V4SbTe8 (space group F-43m) by r2SCAN+rVV10 => volume per atom 28.0 A^3/atom
Ag3Cd4 intermetallic (space group Immm, no. 71) by DFT-r2SCAN => CIELAB lightness 88, CIE 1976 a* coordinate 3, CIELAB b* -1, chroma C* 3
ZnN2H4Te (space group P21, no. 4) by r2SCAN+rVV10 => density-of-states mass md* for holes 1.8 m_0, valence band effective density of states Nv at 300 K 5.8e+19 cm⁻³, energy separation ΔE to the next valence band 0.61 eV
Hf5Rh6Pd (space group Immm) by DFT-r2SCAN => interband contribution to ε2 at 0.5 eV 60, interband contribution to ε2 at 0.75 eV 34, interband contribution to ε2 at 1 eV 30, interband contribution to ε2 at 1.25 eV 25, interband contribution to ε2 at 1.5 eV 23, interband contribution to ε2 at 2 eV 16
Zr3CTe3 (space group P21/m, no. 11) by DFT-r2SCAN => CIELAB lightness 68, CIE 1976 a* coordinate 2, CIELAB b* 2, chroma C* 3
Ir2In3 intermetallic (space group P-3m1, no. 164) by DFT-r2SCAN => interband contribution to ε2 at 0.5 eV 41, interband contribution to ε2 at 0.75 eV 28, interband contribution to ε2 at 1 eV 25, interband contribution to ε2 at 1.25 eV 20, interband contribution to ε2 at 1.5 eV 15, interband contribution to ε2 at 2 eV 11
B1 PuTe by r2SCAN+rVV10 => Pu 6d PDOS at EF (states/eV/Pu atom) 0.30, Pu 5f PDOS at EF (states/eV/Pu atom) 1.71, Te 5s PDOS at EF (states/eV/Te atom) 0.003, Te 5p PDOS at EF (states/eV/Te atom) 0.13
TiTaFe2 intermetallic (space group Fm-3m, no. 225) by DFT-r2SCAN => volume per atom 13.7 A^3/atom